Simulation summary

monoclinic In₂Sc₃YP₅N in No. 12 | GGA-PBEsol | formation enthalpy -0.89 eV atom⁻¹